crystal, space group, case, functional, remark, result
Si(100)-(2×1) with one F on each dimer atom and adsorbed SiHCl3, -, molecularly adsorbed at 0.85 per nm², HSE06-D3//r2SCAN+rVV10, "not checked against measurements; at best metastable, as a reacted form is lower in r2SCAN+rVV10", adsorption energy (negative if bound) -0.34 eV
"Ga–As bond scission in aqueous Ga(OH)2(H2O)-AsH2, a molecular model of GaAs, by H2O with the aid of NH3", -, "3 extra explicit H2O, [etchant] = 1 M, hydrolysis pathway", LC-ωPBE-D3(BJ)/SMD//B3LYP-D4, "this method missed its lab check; in ωB97M-V/SMD it lies below a neighboring minimum, so is no barrier from that side; includes the metal's uptake of water; the metal may hold too few waters", "Gibbs energy of the second transition state relative to the separated reactants (Ga-As breaks, 25 °C) 29.6 kJ/mol"
nitrogen incorporated in place of oxygen in an amorphous InGaZnO4 network quenched at 3 kelvin per picosecond, -, "O site, original bond lengths Ga–O 1.85 Å, Zn–O 1.97 and 2.14 Å, In–O 2.21 Å", HSE, "a learned potential made the glass; not checked against measurements, and a related check on crystals missed; a single hole may be bound too weakly; one site in one model", transition level below conduction band (0/-1) 0.98 eV; transition level above valence band (0/-1) 1.56 eV
clean monoclinic WO3(001), -, "ordered monolayer of the sulfonic acid C10H5F17O3S (R-SO3H → RSO3* + H*, R = 1H,1H,2H,2H-perfluorodecyl, H* on a surface anion), surface density 1.84 molecules per nm², 1 in each cell", optB88-vdW on rev-vdW-DF2 geometries, "this kind of calculation missed its lab check; such changes were mostly too negative; protons moved, so the layer isn't quite the equation's product", "change in work function on coating (the step in the vacuum level, with no band bending) -0.67 eV"
alpha-quartz SiO2, P3221, "Al on Si's site next to F on O's site, charge +1, spin 1/2, about C1 symmetry, nucleus: Si with 4 O at 1.59 to 1.65 Å, 1.65 Å from the atom with the most spin", HSE, "HSE06, which gave the structure, may spread the hole too far; the isotropic part lacks core polarization", principal ²⁹Si hyperfine value (smallest in size) 20.1 MHz; principal ²⁹Si hyperfine value (middle in size) 21.1 MHz; principal ²⁹Si hyperfine value (largest in size) 22.0 MHz
the gas-phase ion-pair formation e⁻ + HfCl3(dmp) → HfCl2(dmp)⁺ + Cl⁻ + e⁻, -, dmp: 3-dimethylaminopropyl, r2SCAN-D4//ωB97X-D3(BJ), not checked against measurements, thermochemical threshold energy at 0 K 6.95 eV
Re2Al, I4/mmm, Al vacancy, GGA-PBEsol, the same calculation in r2SCAN missed its lab check on diffusion in compounds, "migration barrier (in the basal plane) 3.15 eV; activation energy of diffusion, formation plus migration (in the basal plane, stoichiometric crystal at 300 °C) 6.12 eV"
amorphous indium gallium zinc oxide with an atomic ratio of In:Ga:Zn = 10:1:1, -, "O atom (bonded to 3 In; 4.00 Å from the defect) at an O vacancy holding one H (charge +1; as H on metal; the missing O was bonded to 2 In and 1 Ga; nearest metals Ga at 2.0 Å, In at 2.4 Å, In at 2.7 Å, In at 3.1 Å and In at 3.3 Å)", LAK on r2SCAN geometries, such values missed their lab check; a learned potential made the glass, quadrupole coupling C_Q of ¹⁷O 2.68 MHz
"zb-GaN:Zn,Ti with Zn on 25% and Ti on 25% of cation sites", -, "no applied stress, one SQS realization with cell contents Ga24Zn12Ti12N48", r2SCAN+rVV10, -, effective coordination number of Ga 3.9; mean bond length of Ga 1.945 Å; effective coordination number of Ti 3.9; mean bond length of Ti 1.922 Å; effective coordination number of Zn 3.9; mean bond length of Zn 2.020 Å
silicon–osmium neutral-atom pair in isolation, -, "lowest electronic state found, head-on collision, vs. center-of-mass energy", scalar-relativistic CCSD(T), "not checked against measurements; lacks spin-orbit coupling, which matters here", distance of closest approach (at 1 eV) 1.666 Å; distance of closest approach (at 3 eV) 1.613 Å; distance of closest approach (at 10 eV) 1.479 Å; distance of closest approach (at 30 eV) 1.286 Å; distance of closest approach (at 100 eV) 1.032 Å; distance of closest approach (at 300 eV) 0.802 Å
amorphous oxide of In and Zn in the atomic ratio 2:1, -, "In atom (with a share of the trapped electrons; neighbours O at 2.08, 2.13 and 2.13 Å; nearest metal In at 2.71 Å; 3.49 Å from the defect) at interstitial H (charge -1; as a hydroxyl; nearest metals Zn at 2.2 Å, In at 2.6 Å, Zn at 2.9 Å, In at 3.1 Å and In at 3.1 Å)", r²SCAN, "not checked against measurements; a learned potential made the glass; the structure isn't a minimum in HSE06; it may ionize in a larger cell; metals trap two of the electrons, and in HSE06 such forms are almost never as stable as charge +1; includes a lasting rearrangement of the glass; without the cell's charged background, about 0.2 eV higher per unit of positive charge; with the core hole its sign may differ", initial-state In 1s binding-energy shift (relative to its element's mean in the defect-free film) 0.49 eV; initial-state In 1s binding-energy shift (relative to the same atom without the defect) 0.00 eV
gas-phase ion-pair formation e⁻ + SiH2(NMe2) → SiH2⁻ + NMe2⁺ + e⁻, -, -, PBE0-D3(BJ)//ωB97X-D3(BJ), "not checked against measurements; a ground state's spin is unsure; the ion is taken intact, though it has a lower isomer", thermochemical threshold energy at 0 K 10.52 eV
the reaction RhH(PF3)4(g) + 1/4 CH3CH2OH(g) → Rh(s) + 4 PF3(g) + 1/2 CH4(g) + 1/4 H2O(g), -, -, ωB97M(2) with measured sublimation enthalpies, the same calculation in ωB97M-V missed its lab check, reaction enthalpy at 298 K 1.71 eV
one Ti atom filling a monovacancy 1.5 Å beneath the W(100) surface, -, -, RPBE on rescaled rev-vdW-DF2 geometries, the same calculation in rev-vdW-DF2 missed its lab check on pure metals, "substitution energy (Ti taken from solid Ti, W returned to solid W) -0.41 eV; segregation energy (from the like site 4.6 Å deep, negative if this site is favored) 0.00 eV"
organosilicate glass (SiCOH) with CH2 as a quarter of its bridges (modelled as Si32C16O48H32), -, "reaction Si-O + HBr → Si-Br + H-O of one molecule with one Si-O bond, at one 1.6 Å bond picked as typical, with the attacked Si bonded to 4 O, and the leaving O to 2 Si at an angle of 158° to the bond", r2SCAN on r2SCAN+rVV10 geometries, the same calculation in r2SCAN+rVV10 missed its lab check on reaction energies; the glass is a bond-switching model; the attacked bond doesn't fully break, "reaction energy (from the free gas and the empty glass, negative if favourable) 1.49 eV"
wurtzite Ga0.75Sc0.25N doped with 33.3% Al on the cation sites, -, "no applied stress, one SQS realization with cell contents Ga20Al16Sc12N48", HSE, this method missed its lab check, calculated band gap (counting any defect levels) 4.27 eV